{"formula": "5-atom Ni cluster on the TiN(111) surface terminated with a monolayer of O substituting for the next N layer", "case": "most favorable adsorption geometry found, cluster unreacted with the surface", "xc": "r2SCAN+rVV10", "remark": "this method missed its lab check; an idealized termination", "binding energy per atom against isolated adatoms (positive if bound) [eV]": 0.62, "energy to detach one atom as an isolated adatom [eV]": 0.88, "energy per atom relative to the bulk metal [eV]": 1.72, "binding energy per atom against free atoms (positive if bound) [eV]": 3.13}